Simulation summary

Within LAK on r2SCAN geometries, a Ga atom (neighbours O at 1.83, 1.85, 1.90 and 1.90 Å; nearest metal Zn at 3.01 Å; 4.36 Å from the defect) at an O vacancy (charge +1; the missing O was bonded to 2 In, 1 Ga and 1 Zn; nearest metals In at 2.0 Å, Zn at 2.2 Å, Ga at 2.3 Å, In at 2.8 Å and Zn at 3.2 Å) in non-crystalline InGaZnO4 (remark: a learned potential made the glass; it may ionize in a larger cell; this form is never the stable one in HSE06) is found to have a net s spin on the atom (in its PAW sphere) of 0.007 electrons, a net p spin on the atom (in its PAW sphere) of 0.006 electrons and a net d spin on the atom (in its PAW sphere) of 0.001 electrons.